Computed values

* cubic Rb<sub>2</sub>PtH<sub>6</sub> [Fm-3m]: HSE06 computed direct band gap 5.08 eV